| Formula | Symmetry | Theory | Result |
|---|---|---|---|
| Y4MnGa12 intermetallic | Im-3m, #229 | DFT (r2SCAN) | mean Bader basin volume (Y) 15.5 Å³; mean Bader basin volume (Mn) 14.2 Å³; mean Bader basin volume (Ga) 19.9 Å³ |
| NiSn2 | Fm-3m | DFT (r2SCAN) | mean Bader basin volume (Ni) 15.2 Å³; mean Bader basin volume (Sn) 22.5 Å³ |
| K2DyBiTe4 | P2/m | r2SCAN+rVV10 | mean Bader basin volume (K) 22.5 Å³; mean Bader basin volume (Dy) 18.1 Å³; mean Bader basin volume (Bi) 26.3 Å³; mean Bader basin volume (Te) 48.9 Å³ |
| zinc hexafluorostannate (ZnSnF6) | R-3, #148 | DFT (r2SCAN) | mean Bader basin volume (Zn) 8.4 Å³; mean Bader basin volume (Sn) 9.2 Å³; mean Bader basin volume (F) 14.8 Å³ |
| BaCaMg2Sn2 intermetallic | P-3m1, #164 | DFT (r2SCAN) | mean Bader basin volume (Ba) 31.7 Å³; mean Bader basin volume (Ca) 15.5 Å³; mean Bader basin volume (Mg) 9.6 Å³; mean Bader basin volume (Sn) 57.6 Å³ |
| Mg2Ag6Zn3 intermetallic | C2/m, #12 | DFT (r2SCAN) | mean Bader basin volume (Mg) 6.2 Å³; mean Bader basin volume (Ag) 21.3 Å³; mean Bader basin volume (Zn) 15.3 Å³ |
| Au2CuSi | Imm2 | DFT (r2SCAN) | mean Bader basin volume (Au) 20.6 Å³; mean Bader basin volume (Cu) 12.1 Å³; mean Bader basin volume (Si) 13.1 Å³ |
| rhodium germanide (RhGe) | Pnma, #62 | DFT (r2SCAN) | mean Bader basin volume (Rh) 16.5 Å³; mean Bader basin volume (Ge) 13.7 Å³ |
| calcium titanium sulfide (CaTi4S8) | R-3m, #166 | DFT (r2SCAN) | mean Bader basin volume (Ca) 13.7 Å³; mean Bader basin volume (Ti) 9.0 Å³; mean Bader basin volume (S) 28.0 Å³ |
| GdPdHg intermetallic | P-62m, #189 | DFT (r2SCAN) | mean Bader basin volume (Gd) 18.0 Å³; mean Bader basin volume (Pd) 22.6 Å³; mean Bader basin volume (Hg) 25.0 Å³ |
| Sc5AsSe4 | Immm, #71 | DFT (r2SCAN) | mean Bader basin volume (Sc) 11.4 Å³; mean Bader basin volume (As) 30.0 Å³; mean Bader basin volume (Se) 29.2 Å³ |
| cobalt manganese tin oxide (Co3Mn3Sn2O16) | Cm, #8 | r2SCAN+U | mean Bader basin volume (Co) 6.7 Å³; mean Bader basin volume (Mn) 6.6 Å³; mean Bader basin volume (Sn) 10.2 Å³; mean Bader basin volume (O) 12.3 Å³ |
| orange mercuric iodide | P4_2/nmc, #137 | r2SCAN+rVV10 | mean Bader basin volume (Hg) 28.0 Å³; mean Bader basin volume (I) 46.4 Å³ |
| Ru4Ir3 intermetallic | P6_3/m, #176 | DFT (r2SCAN) | mean Bader basin volume (Ru) 13.1 Å³; mean Bader basin volume (Ir) 14.8 Å³ |
| double perovskite Ca2ScOsO6 | - | DFT (r2SCAN) | mean Bader basin volume (Ca) 11.5 Å³; mean Bader basin volume (Sc) 8.1 Å³; mean Bader basin volume (Os) 10.6 Å³; mean Bader basin volume (O) 12.9 Å³ |
| rubidium molybdenum selenide (Rb2MoSe4) | Pnma, #62 | r2SCAN+rVV10 | mean Bader basin volume (Rb) 28.2 Å³; mean Bader basin volume (Mo) 16.5 Å³; mean Bader basin volume (Se) 38.9 Å³ |
| Y2Fe2Rh2IrB4 | Fmmm, #69 | DFT (r2SCAN) | mean Bader basin volume (Y) 14.1 Å³; mean Bader basin volume (Fe) 11.8 Å³; mean Bader basin volume (Rh) 15.5 Å³; mean Bader basin volume (Ir) 19.2 Å³; mean Bader basin volume (B) 9.2 Å³ |
| La3In2Al4 intermetallic | C2/m, #12 | DFT (r2SCAN) | mean Bader basin volume (La) 25.6 Å³; mean Bader basin volume (In) 36.2 Å³; mean Bader basin volume (Al) 23.4 Å³ |
| iridium vanadium oxide (IrVO5) | C2/c, #15 | DFT (r2SCAN) | mean Bader basin volume (Ir) 11.1 Å³; mean Bader basin volume (V) 7.7 Å³; mean Bader basin volume (O) 14.6 Å³ |
| Co2NiGa2 | Cmcm | DFT (r2SCAN) | mean Bader basin volume (Co) 11.7 Å³; mean Bader basin volume (Ni) 11.9 Å³; mean Bader basin volume (Ga) 11.6 Å³ |
| copper chromium fluoride (CuCrF5) | C2/m, #12 | r2SCAN+U | mean Bader basin volume (Cu) 10.3 Å³; mean Bader basin volume (Cr) 7.4 Å³; mean Bader basin volume (F) 14.4 Å³ |
| PZO (PbZrO3) | P4mm, #99 | DFT (r2SCAN) | mean Bader basin volume (Pb) 21.6 Å³; mean Bader basin volume (Zr) 10.1 Å³; mean Bader basin volume (O) 13.8 Å³ |
| NbNiRhIr intermetallic | Pmmm, #47 | DFT (r2SCAN) | mean Bader basin volume (Nb) 11.7 Å³; mean Bader basin volume (Ni) 11.2 Å³; mean Bader basin volume (Rh) 15.2 Å³; mean Bader basin volume (Ir) 17.6 Å³ |
| Ca5Pd4Pt intermetallic | P4/mmm, #123 | DFT (r2SCAN) | mean Bader basin volume (Ca) 13.3 Å³; mean Bader basin volume (Pd) 29.3 Å³; mean Bader basin volume (Pt) 30.1 Å³ |